First-principles data

1. the gas-phase dissociative ionization e⁻ + ReO2Me → Re(O)Me⁺ + O + 2 e⁻: ωB97M-V//ωB97X-D3(BJ) (remark: not checked against measurements; a ground state's spin is unsure) thermochemical threshold energy at 0 K 15.12 eV
2. the gas-phase dissociative electron attachment e⁻ + LaFCl2 → LaFCl + Cl⁻: ωB97M-V//ωB97X-D3(BJ) (remark: not checked against measurements) thermochemical threshold energy at 0 K 1.82 eV
3. gas-phase ion-pair formation e⁻ + MgEt(NH2) → Mg(NH2)⁻ + C2H5⁺ + e⁻: PBE0-D3(BJ)//ωB97X-D3(BJ) (remark: not checked against measurements) thermochemical threshold energy at 0 K 9.41 eV
4. gas-phase dissociative ionization e⁻ + ZrCl(OMe)2 → Zr(OMe)2⁺ + Cl + 2 e⁻: CCSD(T)//ωB97X-D3(BJ) (remark: not checked against measurements) thermochemical threshold energy at 0 K 11.23 eV
5. gas-phase dissociative electron attachment e⁻ + AlMe(OSiH3) → Al(OSiH3) + CH3⁻: ωB97M-V//ωB97X-D3(BJ) (remark: not checked against measurements) thermochemical threshold energy at 0 K 1.19 eV
6. gas-phase dissociative ionization e⁻ + LaCl2(SMe) → LaCl(SMe)⁺ + Cl + 2 e⁻: B2GP-PLYP-D3(BJ)//ωB97X-D3(BJ) (remark: not checked against measurements) thermochemical threshold energy at 0 K 10.81 eV
7. gas-phase dissociative electron attachment e⁻ + 1-C6H12 → CH2CHCH2CH2CH2⁻ + CH3, parent molecule: 1-hexene: r2SCAN-D4//ωB97X-D3(BJ) (remark: not checked against measurements) thermochemical threshold energy at 0 K 3.44 eV
8. gas-phase dissociative electron attachment e⁻ + nacnac → CH3NC(CH3)CHC(CH3)NCH2 + H⁻, parent molecule: the neutral radical of the N,N'-dimethyl-2,4-pentanediiminato ligand: PBE0-D3(BJ)//ωB97X-D3(BJ) (remark: not checked against measurements) thermochemical threshold energy at 0 K 1.62 eV
9. gas-phase dissociative electron attachment e⁻ + SiMe3(O2CH) → SiMe3⁻ + O2CH: CCSD(T)//ωB97X-D3(BJ) (remark: not checked against measurements) thermochemical threshold energy at 0 K 4.60 eV
10. gas-phase dissociative ionization e⁻ + aniline → C6H6N⁺ (SMILES [NH]c1ccccc1) + H + 2 e⁻: r2SCAN-D4//ωB97X-D3(BJ) thermochemical threshold energy at 0 K 11.85 eV
11. the gas-phase dissociative electron attachment e⁻ + V(NEtMe)4 → V(NEtMe)3 + NEtMe⁻: B2GP-PLYP-D3(BJ)//ωB97X-D3(BJ) (remark: not checked against measurements) thermochemical threshold energy at 0 K 2.70 eV
12. gas-phase dissociative electron attachment e⁻ + Mo(NtBu)2Cl → Mo(NtBu)2⁻ + Cl: B2GP-PLYP-D3(BJ)//ωB97X-D3(BJ) (remark: not checked against measurements; spin-contaminated) thermochemical threshold energy at 0 K 3.70 eV